- Mn₃Au₃Sn₂ in Amm2: AM05 (remark: doubtful: it includes the strain energy of another functional's geometry) enthalpy of formation 0.15 eV/atom
- AgAl₃ in C2/m, (0 0 1) surface, film thickness 9.9 Å: GGA-PBE surface energy 0.75 J/m2
- SrPbZrTiO₆ in I-4, (1 0 0) surface, film thickness 8.6 Å: r²SCAN EA 3.10 eV
- HfS₂ in P6₃mc, neutral S vacancy (site 1 of 2), cell size N_atoms = 24: PBE+D3(BJ) (remark: doubtful: the moment doesn't fit the electron count, so bands are partly filled on this k-mesh) net spin magnetic moment per cell 1.137 Bohr magnetons, largest on-site spin moment 0.123 Bohr magnetons